First-principles data

crystal; space group; method; ρ × λ (worst axis) [×10⁻¹⁶ Ω m²]
PdIrTe6; R-3, #148; r²SCAN+rVV10; 25.4